GaAs in No. 216, ordered alloy with Mg on 1 of 8 Ga sites, charge-neutral Ga7MgAs8 cell with F-43m symmetry, sheared on the (111) plane in the [11-2] direction, remaining stresses relaxed to zero / RPBE / true shear stress (at 35% shear strain): 3.89 GPa
Mo in No. 229, fully relaxed (112)[11-1] shear deformation / RPBE / true shear stress (at 21% shear strain): 16.6 GPa / true shear stress (at 24.5% shear strain): 17.9 GPa
Si in No. 227, ordered alloy with As on 1 of 8 Si sites, charge-neutral Si7As cell with P-43m symmetry, sheared on the (111) plane in the [11-2] direction, remaining stresses relaxed to zero / r²SCAN / true shear stress (at 21% shear strain): 4.30 GPa / true shear stress (at 24.5% shear strain): 5.23 GPa / true shear stress (at 28% shear strain): 6.19 GPa / true shear stress (at 31.5% shear strain): 7.08 GPa / true shear stress (at 35% shear strain): 7.66 GPa / true shear stress (at 38.5% shear strain): 7.85 GPa
InP in No. 216, shear plane (111), shear direction [11-2], constant isotropic confining pressure 4 GPa, all other stresses relaxed, stress and strain zeroed after pressurization / r²SCAN / true shear stress (at 1.4% shear strain): 0.36 GPa / true shear stress (at 3.5% shear strain): 0.85 GPa / true shear stress (at 7% shear strain): 1.57 GPa / true shear stress (at 10.5% shear strain): 2.18 GPa / true shear stress (at 14% shear strain): 2.68 GPa / true shear stress (at 17.5% shear strain): 3.06 GPa
LiTaO3 in No. 161, LiNbO3-type phase, under pure shear stress on (11-20) along [1-100] / RPBE (remark: past the first instability in r2SCAN) / true shear stress (at 17.5% shear strain): 4.23 GPa
Al2O3 in R-3c, corundum-type structure, in shear on (0001) along [1-100], other stresses relaxed / GGA-PBEsol / true shear stress (at 1.4% shear strain): 1.95 GPa / true shear stress (at 3.5% shear strain): 4.79 GPa / true shear stress (at 7% shear strain): 9.24 GPa / true shear stress (at 10.5% shear strain): 13.1 GPa / true shear stress (at 14% shear strain): 15.9 GPa / true shear stress (at 17.5% shear strain): 17.2 GPa
Pt in No. 225, fully relaxed (001)[100] shear deformation / RPBE (remark: sensitive to the electronic smearing) / true shear stress (at 1.4% shear strain): 0.71 GPa / true shear stress (at 3.5% shear strain): 1.48 GPa / true shear stress (at 4.4% shear strain): 1.63 GPa / true shear stress (at 5.2% shear strain): 1.68 GPa / true shear stress (at 6.1% shear strain): 1.64 GPa / true shear stress (at 7% shear strain): 1.56 GPa
HfO2 in No. 14, baddeleyite-type, a < b < c setting, β = 100°, relaxed (pure) shear on the (110)[001] slip system / r²SCAN / true shear stress (at 1.4% shear strain): 1.31 GPa / true shear stress (at 3.5% shear strain): 3.26 GPa / true shear stress (at 7% shear strain): 6.46 GPa / true shear stress (at 10.5% shear strain): 9.44 GPa / true shear stress (at 12.2% shear strain): 10.6 GPa / true shear stress (at 13.1% shear strain): 11.0 GPa
Ag in No. 225, fully relaxed (111)[11-2] shear deformation / GGA-PBEsol / true shear stress (at 17.5% shear strain): 1.45 GPa / true shear stress (at 21% shear strain): 1.23 GPa
Ge in Fd-3m, under a constant hydrostatic pressure of 4 GPa, in shear on (111) along [11-2], other stresses relaxed, stress and strain counted from the hydrostatic state / GGA-PBEsol / true shear stress (at 21% shear strain): 4.47 GPa / true shear stress (at 24.5% shear strain): 4.35 GPa
TaN in P-6m2, WC-type structure, under a constant hydrostatic pressure of 4 GPa, in shear on (0001) along [1-100], other stresses relaxed, stress and strain counted from the hydrostatic state / r²SCAN / true shear stress (at 17.5% shear strain): 30.0 GPa / true shear stress (at 19.2% shear strain): 29.0 GPa / true shear stress (at 21% shear strain): 27.4 GPa
GaN in No. 186, hexagonal wurtzite, shear plane (10-10), shear direction [-12-10], cell otherwise free to deform / GGA-PBEsol / true shear stress (at 21% shear strain): 17.8 GPa / true shear stress (at 24.5% shear strain): 18.9 GPa / true shear stress (at 28% shear strain): 19.2 GPa / true shear stress (at 31.5% shear strain): 18.5 GPa
AlN in No. 186, ordered alloy with Si on 1 of 8 N sites, hexagonal wurtzite, P3m1-symmetric Al8N7Si cell with no net charge, shear deformation in the (10-10)[-12-10] system, otherwise stress-free / r²SCAN / true shear stress (at 1.4% shear strain): 0.43 GPa / true shear stress (at 3.5% shear strain): 1.35 GPa / true shear stress (at 7% shear strain): 3.51 GPa / true shear stress (at 10.5% shear strain): 6.01 GPa / true shear stress (at 14% shear strain): 8.53 GPa / true shear stress (at 17.5% shear strain): 10.5 GPa
CaF2 in Fm-3m, fluorite-type structure, in shear on (111) along [11-2], other stresses relaxed / GGA-PBEsol (remark: past the first instability in r2SCAN) / true shear stress (at 28% shear strain): 7.46 GPa
WSi2 in I4/mmm, C11b structure, in shear on (010) along [100], other stresses relaxed / GGA-PBEsol (remark: past the first instability in r2SCAN) / true shear stress (at 17.5% shear strain): 31.1 GPa / true shear stress (at 21% shear strain): 34.4 GPa / true shear stress (at 24.5% shear strain): 36.5 GPa / true shear stress (at 28% shear strain): 37.1 GPa / true shear stress (at 29.8% shear strain): 36.6 GPa / true shear stress (at 31.5% shear strain): 9.95 GPa
CoSi2 in No. 225, fluorite-type structure, under a constant hydrostatic pressure of 4 GPa, in shear on (001) along [110], other stresses relaxed, stress and strain counted from the hydrostatic state / GGA-PBEsol (remark: past the first instability in r2SCAN) / true shear stress (at 14% shear strain): 10.8 GPa / true shear stress (at 14.9% shear strain): 10.9 GPa / true shear stress (at 15.8% shear strain): 11.2 GPa / true shear stress (at 17.5% shear strain): 12.3 GPa / true shear stress (at 21% shear strain): 16.1 GPa / true shear stress (at 24.5% shear strain): 19.9 GPa
MgO in No. 225, fully relaxed (111)[-1-12] shear deformation / RPBE (remark: past the first instability in r2SCAN) / true shear stress (at 17.5% shear strain): 11.3 GPa / true shear stress (at 21% shear strain): 12.0 GPa / true shear stress (at 24.5% shear strain): 12.3 GPa / true shear stress (at 28% shear strain): 12.3 GPa / true shear stress (at 31.5% shear strain): 11.9 GPa
ZnO in No. 186, hexagonal wurtzite, shear plane (0001), shear direction [2-1-10], cell otherwise free to deform / r²SCAN / true shear stress (at 21% shear strain): 6.54 GPa / true shear stress (at 24.5% shear strain): 6.96 GPa / true shear stress (at 26.7% shear strain): 7.05 GPa / true shear stress (at 28% shear strain): 7.03 GPa / true shear stress (at 29.8% shear strain): 6.87 GPa / true shear stress (at 31.5% shear strain): 6.55 GPa
Pd in No. 225, fully relaxed (111)[1-10] shear deformation / GGA-PBEsol / true shear stress (at 17.5% shear strain): 2.82 GPa / true shear stress (at 18.4% shear strain): 2.75 GPa / true shear stress (at 19.2% shear strain): 2.62 GPa / true shear stress (at 21% shear strain): 2.30 GPa
Ni in Fm-3m, in shear on (111) along [11-2], other stresses relaxed / RPBE / true shear stress (at 15.8% shear strain): 4.88 GPa / true shear stress (at 17.5% shear strain): 4.71 GPa
NiAl in No. 221, fully relaxed (110)[1-11] shear deformation / RPBE / true shear stress (at 21% shear strain): 6.41 GPa / true shear stress (at 24.5% shear strain): 7.11 GPa / true shear stress (at 28% shear strain): 7.70 GPa / true shear stress (at 31.5% shear strain): 7.99 GPa / true shear stress (at 35% shear strain): 8.10 GPa / true shear stress (at 36.8% shear strain): 7.95 GPa
W in No. 229, fully relaxed (110)[1-11] shear deformation / r²SCAN / true shear stress (at 21% shear strain): 18.4 GPa
RuAl in Pm-3m, in shear on (110) along [1-10], other stresses relaxed / GGA-PBEsol / true shear stress (at 1.4% shear strain): 1.21 GPa / true shear stress (at 3.5% shear strain): 3.05 GPa / true shear stress (at 7% shear strain): 6.14 GPa / true shear stress (at 10.5% shear strain): 9.27 GPa / true shear stress (at 14% shear strain): 12.3 GPa / true shear stress (at 17.5% shear strain): 15.0 GPa
Rh in Fm-3m, in shear on (001) along [100], other stresses relaxed / r²SCAN / true shear stress (at 15.8% shear strain): 18.2 GPa / true shear stress (at 17.5% shear strain): 16.9 GPa